H interstitial near the amorphous HfO₂/amorphous SiO₂ interface, amorphous HfO₂ layer, 4.0 Å away from interface 1, bonded to 1 oxygen when the charge is +2 and to 3 hafnium when it is -1
functional: HSE06
remark: one site in one model; a metastable level; the H stays a proton, with its electrons on the stack's own atoms; its depth differs with its charge; this method missed its lab check; includes rebonding
vertical CTL (-1 → 0) referenced to the VBM of a-HfO₂: 0.36 eV
relaxation energy after the vertical transition from charge -1 to 0: 2.04 eV
mass-weighted atomic displacement on charge capture or emission, ΔQ (0/-1): 16.8 amu^½ Å